DFT results

Calculations on a neutral Zn-site vacancy (site 1 of 2) in HgZn<sub>4</sub>Te<sub>5</sub> in I-4m2, No. 119 (cell size N<sub>atoms</sub> = 30) with r2SCAN (remark: doubtful: the moment doesn't fit the electron count, so bands are partly filled on this k-mesh) yield a calculated widest band gap in the vicinity of the Fermi level of 1.094 eV and a calculated electronic gap between occupied and empty levels of 0.000 eV.

Calculations on the (010) surface of Pt5Sn in Cmmm (11.9 Å film) with HSE06 yield a density of states within about 0.2 eV of the Fermi energy of 0.607 states/eV per atom.

Calculations on BaMgO<sub>2</sub> in P3<sub>1</sub>21, No. 152 with HSEsol yield a polycrystalline shear modulus in the Voigt-Reuss-Hill approximation of 43.91 GPa, a Hill-averaged Young's modulus of 113.6 GPa, an elastic constant C<sub>11</sub> of 151.1 GPa, an elastic constant C<sub>12</sub> of 69.10 GPa, an elastic constant C<sub>13</sub> of 59.51 GPa and an elastic constant C<sub>33</sub> of 146.5 GPa.

Calculations on RbKNaReO4 in I-4 with PBEsol yield a polycrystalline shear modulus in the Voigt-Reuss-Hill approximation of 18.14 GPa, a Hill-averaged Young's modulus of 46.86 GPa, an elastic constant C<sub>11</sub> of 85.63 GPa, an elastic constant C<sub>12</sub> of 25.71 GPa, an elastic constant C<sub>13</sub> of 25.89 GPa and an elastic constant C<sub>33</sub> of 38.03 GPa.